First-principles data

bare hexagonal La2O3(0001), ordered monolayer of C6H6O (R-OH → RO* + H*, R = phenyl, H* on a surface anion), 2.99 molecules per nm², 2 per cell by optB88-vdW on rev-vdW-DF2 geometries (remark: this kind of calculation missed its lab check; such changes were mostly too negative; includes a rearrangement of the surface) → ΔΦ (vacuum level shift, no band bending) -0.53 eV
bare tetragonal SrTiO3(001), TiO2-ended, ordered monolayer of the thiol C4H10S (R-SH → RS* + H*, R = butyl, H* on a surface anion), 3.3 molecules per nm², 1 per cell by r2SCAN+rVV10 on rev-vdW-DF2 geometries (remark: this kind of calculation missed its lab check; such changes were mostly too negative) → ΔΦ (vacuum level shift, no band bending) 0.42 eV
Rh(111) (clean surface), ordered monolayer of the thiol C6H6S (R-SH → RS* + ½ H2, R = phenyl), 4.6 molecules per nm², 2 per cell by r2SCAN+rVV10 on rev-vdW-DF2 geometries (remark: this kind of calculation missed its lab check; such changes were mostly too negative) → work function difference (coated minus uncoated) -2.22 eV
clean TiO2 anatase (101), ordered monolayer of the thiol C11H25NS (R-SH → RS* + H*, R = 11-aminoundecyl, H* on a surface anion), 3.45 molecules per nm², 2 per cell by optB88-vdW on rev-vdW-DF2 geometries (remark: this kind of calculation missed its lab check; such changes were mostly too negative; protons moved, so the layer isn't quite the equation's product) → ΔΦ (vacuum level shift, no band bending) -0.56 eV
clean (100) facet of MgO, ordered monolayer of the carboxylic acid C13H26O2 (R-COOH → RCOO* + H*, R = dodecyl, H* on a surface anion), 3.25 molecules per nm², 2 per cell by optB88-vdW on rev-vdW-DF2 geometries (remark: this kind of calculation missed its lab check; such changes were mostly too negative) → ΔΦ (vacuum level shift, no band bending) 0.78 eV
bare RuAl(110), ordered monolayer of the carboxylic acid C13H26O2 (R-COOH → RCOO* + ½ H2, R = dodecyl), 3.99 molecules per nm², 1 per cell by optB88-vdW on rev-vdW-DF2 geometries (remark: this kind of calculation missed its lab check; r2SCAN+rVV10's magnetism here may be an artefact; such changes were mostly too negative; noisy by about 0.05 eV) → work function difference (coated minus uncoated) -1.05 eV
hydroxylated wurtzite ZnO(0001), with 5.6 bridging OH per nm², ordered monolayer of the silanetriol C6H8O3Si (O-H* + R-Si(OH)3 → O-Si(OH)2R* + H2O, R = phenyl), 3.7 molecules per nm², 2 per cell by optB88-vdW on rev-vdW-DF2 geometries (remark: this kind of calculation missed its lab check; the polar slab has an unscreened field; such changes were mostly too negative; the silanes aren't cross-linked; protons moved, so the layer isn't quite the equation's product; includes a rearrangement of the surface) → ΔΦ (vacuum level shift, no band bending) 1.32 eV
bare monoclinic ZrO2(-111), ordered monolayer of the carboxylic acid C7HF5O2 (R-COOH → RCOO* + H*, R = pentafluorophenyl, H* on a surface anion), 3.38 molecules per nm², 3 per cell by BEEF-vdW on rev-vdW-DF2 geometries (remark: this kind of calculation missed its lab check; such changes were mostly too negative) → ΔΦ (vacuum level shift, no band bending) 0.00 eV
Al(111) (clean surface), ordered monolayer of the carboxylic acid C12H24O2 (R-COOH → RCOO* + ½ H2, R = undecyl), 4.84 molecules per nm², 1 per cell by BEEF-vdW on rev-vdW-DF2 geometries (remark: this kind of calculation missed its lab check; such changes were mostly too negative; a thicker slab binds a little more weakly) → work function difference (coated minus uncoated) -1.60 eV
Ir(111) (clean surface), ordered monolayer of the phosphonic acid C8H19O3P (R-PO(OH)2 → RPO3* + H2, R = octyl), 4.49 molecules per nm², 2 per cell by r2SCAN+rVV10 on rev-vdW-DF2 geometries (remark: this kind of calculation missed its lab check; such changes were mostly too negative) → work function difference (coated minus uncoated) -1.73 eV
Co(0001) (clean surface), ordered monolayer of the carboxylic acid C19H38O2 (R-COOH → RCOO* + ½ H2, R = octadecyl), 5.44 molecules per nm², 2 per cell by rev-vdW-DF2 (remark: this kind of calculation missed its lab check; such changes were mostly too negative) → work function difference (coated minus uncoated) -1.58 eV
bare α-Al2O3(0001) slab, ordered monolayer of the thiol C12H23F3S (R-SH → RS* + H*, R = 12,12,12-trifluorododecyl, H* on a surface anion), 3.83 molecules per nm², 3 per cell by rev-vdW-DF2 (remark: this kind of calculation missed its lab check; such changes were mostly too negative; protons moved, so the layer isn't quite the equation's product; includes a rearrangement of the surface; a surface atom has sunk, which raises the work function, and another form may be as low) → ΔΦ (vacuum level shift, no band bending) 1.89 eV
bare rutile SnO2(110), ordered monolayer of the thiol C6H6S (R-SH → RS* + H*, R = phenyl, H* on a surface anion), 3.11 molecules per nm², 2 per cell by rev-vdW-DF2 (remark: this kind of calculation missed its lab check; sensitive to the slab's thickness; such changes were mostly too negative) → ΔΦ (vacuum level shift, no band bending) -1.32 eV